Computed values

Calculations on CsKSnSe2S (C2/m) with r2SCAN+rVV10 shifted to the HSE06 gap yield a n∞ of 2.06, an optical permittivity ε_opt of 4.25, a n(589 nm) of 2.17, a long-wavelength Δn of 0.172, a birefringence at 589 nm of 0.209 and an Abbe value of 12.
With r2SCAN meta-GGA, we obtain for the U-Pd-Ga compound UPd2Ga (Pnma) a magnitude of CQ(Ga) of 20.5 MHz and a position of the highest-frequency peak in the gallium NQR spectrum of 10.3 MHz.
With r2SCAN meta-GGA, we obtain for tetragonal CeC2 (I4/mmm) an EFG tensor eigenvalue Vzz for C of -5.65 ×10²¹ V/m² and an electric field gradient asymmetry η at the carbon nucleus of 0.00.
With r2SCAN+rVV10 shifted to the HSE06 gap, we obtain for Cs2RbBAs2 (C2/c) a calculated absorption onset energy minus bandgap of 0.16 eV, a lowest photon energy with direct absorption coefficient α_dir ≥ 10 μm⁻¹ of 2.57 eV, a coefficient of direct absorption for 589 nm light of 0.00 per μm and a photovoltaic efficiency limit of a 0.5 μm film from direct optical transitions of 15.3 %.